{"compound": "otherwise bare Si(001)-(2×1) strained −3.0% in plane", "system": "reaction SiH3* → SiH2* + H* (decomposition of an adsorbed fragment; the group's H moves to a surface Si atom that is three or more bonds from its site, and its Si atom bonds to a surface Si atom that is two bonds from its site) at the two atoms of one dimer (Si-SiH3 and Si-H), slab model with a 2.22 nm² lateral cell", "method": "transition-state theory on HSE06-D3(BJ)//r²SCAN+rVV10", "remark": "r2SCAN+rVV10 missed its lab check on barriers; a state with two lone dangling bonds may have a lower, spin-polarized form", "log10 k (k in s⁻¹) at 400 °C": 3.6, "log10 k (k in s⁻¹) at 600 °C": 5.5, "log10 k (k in s⁻¹) at 800 °C": 6.7, "log10 k (k in s⁻¹) at 1000 °C": 7.5}
{"compound": "amorphous SiO2 with an OH coverage of 4.1 nm⁻²", "system": "etch step (*O)2SiF2 + HF(g) + H2O(g) → (*O)SiF3 + *OH + H2O(g) (HF breaking the Si-O back bond, with H2O as the proton's relay; once the site has reacted with 1 HF), bonded neighbors of one Si in the initial state: F (1.57 Å), F (1.58 Å), O (1.59 Å), O (1.61 Å), lateral cell area 1.45 nm²", "method": "transition-state theory on RPBE//r²SCAN+rVV10", "remark": "r2SCAN+rVV10 missed its lab check on barriers; one patch of a glass that a learned potential made; one site of one small amorphous model; the products lie above the transition state; the surface is metastable, as it has a lower form", "log10 of the surface reaction rate constant in s⁻¹ at 25 °C, from the adsorbed state": -1.8, "log10 of the surface reaction rate constant in s⁻¹ at 250 °C, from the adsorbed state": 3.7, "log10 of the surface reaction rate constant in s⁻¹ at 600 °C, from the adsorbed state": 6.5}